When an O atom (bonded to 2 In and 2 Ga; 2.84 Å from the defect) at an O vacancy holding one H (charge -1; as H on metal; the missing O was bonded to 3 In; nearest metals In at 1.9 Å, In at 1.9 Å, In at 2.0 Å, Zn at 2.9 Å and Ga at 3.5 Å) in amorphous InGaZnO4 generated with a cooling rate of 3 K/ps is calculated with LAK on r²SCAN geometries (remark: such values missed their lab check; a learned potential made the glass; metals trap two of the electrons, and in HSE06 such forms are almost never as stable as charge +1; includes a lasting rearrangement of the glass), the NQCC C_Q for ¹⁷O is -3.70 MHz. We ran r²SCAN on an O atom (bonded to 2 In and 2 Zn at 1.99 to 2.15 Å) (the lower in coupling of 2 such) in amorphous InGaZnO_x (In/Ga/Zn molar ratio 5/1/6) (pristine structure from quench run 2) (remark: such values missed their lab check; a learned potential made the glass) and found that its NQCC C_Q for ¹⁷O is -2.46 MHz and its quadrupolar asymmetry parameter ηQ is 0.06. We ran HSE06 on r²SCAN geometries on an O atom (bonded to 4 In; 2.68 Å from the defect) at an O vacancy holding two H (charge 0; as two H on metals; the missing O was bonded to 1 In and 2 Ga; nearest metals Ga at 1.8 Å, In at 2.1 Å, Ga at 2.9 Å, Ga at 3.0 Å and Ga at 3.3 Å) in a-InGaO (In:Ga = 1:1) (remark: such values missed their lab check; a learned potential made the glass; includes a lasting rearrangement of the glass) and found that its NQCC C_Q for ¹⁷O is -2.11 MHz.